When Ba2HfPdO6 (Fm-3m) is calculated with DFT (LDA) (remark: doubtful), the electron band mass is 0.42 m₀.
We ran r²SCAN+rVV10 on TiSn3S5Se3 (P3m1) (remark: doubtful) and found that its electron band mass is 0.90 m₀.
When Ca3Ga2As4 (C2/c) is calculated with DFT (r2SCAN), the electron band mass is 0.36 m₀.
We ran DFT-PBEsol on AgCaAlTe3 (P1) and found that its electron band mass is 0.18 m₀.
We ran mBEEF on InGeSbS (P3m1) and found that its electron band mass is 0.16 m₀.
We ran DFT-PBEsol on InGa4Al2As7 (R3m) (remark: doubtful: the gap is so narrow that the bands may be inverted) and found that its electron band mass is 0.03 m₀.
We ran DFT (r2SCAN) on Mg2AgInS4 (Cm) and found that its electron band mass is 0.23 m₀.
When Al5P3Sb2 (R3m) is calculated with hybrid DFT (HSE06), the electron band mass is 0.35 m₀.